{"formula": "V4CP2N", "sg": "No. 164", "case": "neutral N antisite on the P site (N_P), 32-atom cell", "xc": "r2SCAN+rVV10", "average DOS within approximately ±0.4 eV of the Fermi level [states/eV per atom]": 0.593}
{"formula": "V2MoMn", "sg": "No. 123", "xc": "OFR2", "average DOS within approximately ±0.4 eV of the Fermi level [states/eV per atom]": 0.619}
{"formula": "LaAuZn2Si", "sg": "No. 5", "case": "Sb at the Si position (Sb_Si), 1 in 5", "xc": "SOGGA11", "average DOS within approximately ±0.4 eV of the Fermi level [states/eV per atom]": 0.361}
{"formula": "V2W6CN7", "sg": "No. 156", "case": "P at the N position (P_N) (site 7 of 7), 14.3% P", "xc": "vdW-DF3-opt1", "average DOS within approximately ±0.4 eV of the Fermi level [states/eV per atom]": 0.448}
{"formula": "VSn2PtSe8", "sg": "No. 10", "case": "Bi at the Se position (Bi_Se) (next to 1 Pt and 2 Sn), 1 in 16", "xc": "rVV10", "average DOS within approximately ±0.4 eV of the Fermi level [states/eV per atom]": 0.481, "spin polarization around the Fermi energy [%]": 29.48, "cell spin magnetic moment [Bohr magnetons]": 1.738, "highest spin moment of any atom [Bohr magnetons]": 1.373}
{"formula": "CoRe2O8", "sg": "No. 147", "xc": "r2SCAN+rVV10", "average DOS within approximately ±0.4 eV of the Fermi level [states/eV per atom]": 0.214, "spin polarization around the Fermi energy [%]": -100, "highest spin moment of any atom [Bohr magnetons]": 2.705}
{"formula": "RhCo2Al4", "sg": "No. 166", "case": "neutral Rh vacancy defect (Vac_Rh), 28-atom cell", "xc": "HSE06 hybrid DFT", "average DOS within approximately ±0.4 eV of the Fermi level [states/eV per atom]": 0.468}
{"formula": "rock-salt InAs", "case": "Te at the As position (Te_As), 1 in 16", "xc": "DFT (PBEsol)", "remark": "doubtful", "average DOS within approximately ±0.4 eV of the Fermi level [states/eV per atom]": 0.545}
{"formula": "La3IrAu", "sg": "No. 63", "case": "neutral interstitial H (H_i), 30-atom cell", "xc": "r2SCAN+SOC", "average DOS within approximately ±0.4 eV of the Fermi level [states/eV per atom]": 0.848}
{"formula": "Sc3RhAl3Si2", "sg": "No. 189", "xc": "AM05", "average DOS within approximately ±0.4 eV of the Fermi level [states/eV per atom]": 0.365}
{"formula": "Mo3Cr2N5", "sg": "No. 187", "case": "neutral interstitial C (C_i), 40-atom cell", "xc": "r2SCAN+rVV10", "average DOS within approximately ±0.4 eV of the Fermi level [states/eV per atom]": 0.618}
{"formula": "Zr4C3Si", "sg": "P63/mmc", "case": "neutral H interstitial, 64-atom cell", "xc": "HSE06 hybrid DFT", "remark": "doubtful", "average DOS within approximately ±0.4 eV of the Fermi level [states/eV per atom]": 0.175}
{"formula": "NbW3SSe7", "sg": "Pm", "case": "neutral Se-on-W antisite (site 2 of 3), 24-atom cell", "xc": "rev-vdW-DF2", "average DOS within approximately ±0.4 eV of the Fermi level [states/eV per atom]": 0.469}
{"formula": "HfW3N2", "sg": "No. 99", "case": "Bi at the W position (Bi_W) (site 3 of 3), 8.33% Bi", "xc": "DFT (PBEsol)", "average DOS within approximately ±0.4 eV of the Fermi level [states/eV per atom]": 0.333}
{"formula": "D022 TaPd3", "case": "Re at the Pd position (Re_Pd) (site 2 of 2), 16.7% Re", "xc": "WC", "average DOS within approximately ±0.4 eV of the Fermi level [states/eV per atom]": 0.818}
{"formula": "Y3LuSc4In4O2", "sg": "No. 38", "xc": "r2SCAN meta-GGA", "average DOS within approximately ±0.4 eV of the Fermi level [states/eV per atom]": 0.491, "energy of mixing ΔE_mix (reference states: Y2Sc2In2O and Lu2Sc2In2O, both in space group I4/mmm) [meV/atom]": 1.137}
{"formula": "TaRh7", "sg": "No. 225", "xc": "DFT (PBEsol)", "average DOS within approximately ±0.4 eV of the Fermi level [states/eV per atom]": 1.023}
{"formula": "Zr4GaN3", "sg": "No. 194", "case": "neutral Zr vacancy defect (Vac_Zr) (3-fold site), 48-atom cell", "xc": "optB88-vdW", "average DOS within approximately ±0.4 eV of the Fermi level [states/eV per atom]": 0.321}
{"formula": "Ga2AlN2As", "sg": "No. 156", "case": "Cd at the Al position (Cd_Al) (3-fold site), 1 in 6", "xc": "HSE06 hybrid DFT", "average DOS within approximately ±0.4 eV of the Fermi level [states/eV per atom]": 0.060}
{"formula": "Ta5VCN5", "sg": "No. 156", "case": "W at the vanadium position (W_V), 1 in 4", "xc": "TM", "average DOS within approximately ±0.4 eV of the Fermi level [states/eV per atom]": 0.238}
{"formula": "CaV2Ga4", "sg": "I4/mmm", "xc": "HSE06 hybrid DFT", "average DOS within approximately ±0.4 eV of the Fermi level [states/eV per atom]": 0.368}
{"formula": "ScSe5", "sg": "Cmcm", "case": "S substituting for Se (3-fold site), 1 in 30", "xc": "r2SCAN+D3(BJ)", "remark": "doubtful: the cells may differ in a second way, such as a distortion that only some of them made, so their differences needn't come from the stated change", "average DOS within approximately ±0.4 eV of the Fermi level [states/eV per atom]": 0.439}
{"formula": "Nb3AsTe3", "sg": "No. 176", "xc": "HSE06 hybrid DFT", "average DOS within approximately ±0.4 eV of the Fermi level [states/eV per atom]": 0.289}
{"formula": "MnNi2Al3", "sg": "No. 123", "case": "Tl at the Al position (Tl_Al) (13-fold site), 1 in 12", "xc": "DFT (PBEsol)", "average DOS within approximately ±0.4 eV of the Fermi level [states/eV per atom]": 0.485, "spin polarization around the Fermi energy [%]": -10.84, "cell spin magnetic moment [Bohr magnetons]": 8.579, "highest spin moment of any atom [Bohr magnetons]": 2.236}
{"formula": "Nb5B2As", "sg": "No. 69", "case": "neutral Nb vacancy defect (Vac_Nb) (3-fold site), 32-atom cell", "xc": "DFT (PBEsol)", "average DOS within approximately ±0.4 eV of the Fermi level [states/eV per atom]": 0.412}
{"formula": "Mo4Cr3", "sg": "No. 191", "case": "neutral Cr vacancy defect (Vac_Cr), 28-atom cell", "xc": "HISS", "average DOS within approximately ±0.4 eV of the Fermi level [states/eV per atom]": 0.534}
{"formula": "Hf3ZrMn2", "sg": "No. 123", "case": "neutral Hf self-interstitial (Hf_i), 24-atom cell", "xc": "HSE06 hybrid DFT", "average DOS within approximately ±0.4 eV of the Fermi level [states/eV per atom]": 0.554}
{"formula": "ScTi2Al4", "sg": "No. 139", "xc": "DFT (PBEsol)", "average DOS within approximately ±0.4 eV of the Fermi level [states/eV per atom]": 0.901}
{"formula": "Sc4CSe3", "sg": "No. 65", "case": "vanadium at the Sc position (12-fold site), 1 in 16", "xc": "DFT (PBEsol)", "average DOS within approximately ±0.4 eV of the Fermi level [states/eV per atom]": 0.409, "spin polarization around the Fermi energy [%]": 4.61, "cell spin magnetic moment [Bohr magnetons]": 1.145, "highest spin moment of any atom [Bohr magnetons]": 0.956}
{"formula": "Co5GaBC", "sg": "No. 44", "xc": "HSEsol", "remark": "doubtful: it relaxed to a cell whose proportions differ from the given one's by over 8%", "average DOS within approximately ±0.4 eV of the Fermi level [states/eV per atom]": 0.188, "spin polarization around the Fermi energy [%]": 16.42, "highest spin moment of any atom [Bohr magnetons]": 2.046}
{"formula": "BaPd4BiP2", "sg": "No. 123", "case": "As at the Bi position (As_Bi), 1 in 4", "xc": "HSE06 hybrid DFT", "average DOS within approximately ±0.4 eV of the Fermi level [states/eV per atom]": 0.444}
{"formula": "HfZr2S2Te3Se", "sg": "No. 8", "xc": "rVV10", "average DOS within approximately ±0.4 eV of the Fermi level [states/eV per atom]": 0.252, "energy of mixing ΔE_mix (reference states: HfZr2S2Se4 and HfZr2S2Te4, both in space group Cm) [meV/atom]": 5.332}